DFT results

Q: What does r2SCAN+rVV10 give for polar orthorhombic (Pca21) HfO2 with Gd on 6.25% of the cation sites and compensating vacancies on 1.56% of the O sites ((001) film at -1% biaxial strain, one quasi-random Hf30Gd2O63 cell)?
A: The volume per cation site is 33.11 Å³, the mean polar displacement of the anions from their fluorite sites is 0.280 Å and the mean in-plane stress (positive if tensile) is -4.8 GPa.